Pd₇Ge₂Bi [No. 139] by DFT-r2SCAN → states at Fermi level with spin-orbit coupling 0.40 per eV per atom
rubidium iron iridium arsenide (RbFeIrAs₂) [No. 119] by DFT-r2SCAN → states at Fermi level with spin-orbit coupling 0.12 per eV per atom
intermetallic Pd₂CuBi [No. 225] by DFT-r2SCAN → states at Fermi level with spin-orbit coupling 0.36 per eV per atom
ordered W₀.₅Mo₀.₅ [No. 129] by DFT-r2SCAN → states at Fermi level with spin-orbit coupling 0.47 per eV per atom
yttrium gold bromide (Y₆AuBr₁₀) [No. 2] by r²SCAN+rVV10 → states at Fermi level with spin-orbit coupling 0.32 per eV per atom
intermetallic BaAg₂GaSn [No. 129] by DFT-r2SCAN → states at Fermi level with spin-orbit coupling 0.53 per eV per atom
manganese gold zinc nitride (Mn₄AuZnN₂) [No. 38] by DFT-r2SCAN → states at Fermi level with spin-orbit coupling 0.24 per eV per atom
intermetallic SrAuSn₄ [No. 63] by DFT-r2SCAN → states at Fermi level with spin-orbit coupling 0.42 per eV per atom
intermetallic MgIn₁₅Sn₄ [No. 123] by DFT-r2SCAN → states at Fermi level with spin-orbit coupling 0.45 per eV per atom
intermetallic V₂Ru₃Ir [No. 10] by DFT-r2SCAN → states at Fermi level with spin-orbit coupling 0.77 per eV per atom, cohesive energy with spin-orbit coupling 5.92 eV/atom
intermetallic Sr₃Mg₄Au₄ [No. 71] by DFT-r2SCAN → states at Fermi level with spin-orbit coupling 0.46 per eV per atom
intermetallic La₂Rh₄GaSn₃ [No. 115] by DFT-r2SCAN → states at Fermi level with spin-orbit coupling 0.67 per eV per atom
intermetallic ZrPtCuAl [No. 216] by DFT-r2SCAN → states at Fermi level with spin-orbit coupling 0.32 per eV per atom, cohesive energy with spin-orbit coupling 5.35 eV/atom
palladium rhodium telluride (PdRh₃Te₈) [No. 12] by r²SCAN+rVV10 → states at Fermi level with spin-orbit coupling 0.42 per eV per atom
Pd₂Ni₂Ti₂HfAs₄ [No. 6] by DFT-r2SCAN → states at Fermi level with spin-orbit coupling 0.15 per eV per atom
RhPt2Ga2 [P-3m1] by DFT-r2SCAN → states at Fermi level with spin-orbit coupling 0.19 per eV per atom
intermetallic La₂MgHf [No. 123] by DFT-r2SCAN → states at Fermi level with spin-orbit coupling 0.97 per eV per atom, cohesive energy with spin-orbit coupling 3.76 eV/atom
barium bismuth copper sulfide (BaBi₂CuS₄) [No. 63] by r²SCAN+rVV10 → states at Fermi level with spin-orbit coupling 0.19 per eV per atom
calcium gold germanide (Ca₃AuGe₃) [No. 12] by DFT-r2SCAN → states at Fermi level with spin-orbit coupling 0.23 per eV per atom
intermetallic V₅W₄Pd [No. 123] by DFT-r2SCAN → states at Fermi level with spin-orbit coupling 0.80 per eV per atom
PtLaPO [No. 129] by DFT-r2SCAN → states at Fermi level with spin-orbit coupling 0.31 per eV per atom, cohesive energy with spin-orbit coupling 5.89 eV/atom
titanium tin telluride (Ti₈Sn₂Te) [No. 12] by DFT-r2SCAN → states at Fermi level with spin-orbit coupling 0.53 per eV per atom
intermetallic Sc₃Bi₂ [No. 83] by r²SCAN+rVV10 → states at Fermi level with spin-orbit coupling 0.71 per eV per atom
Sb₃Te₂S₈ [No. 12] by r²SCAN+rVV10 → states at Fermi level with spin-orbit coupling 0.18 per eV per atom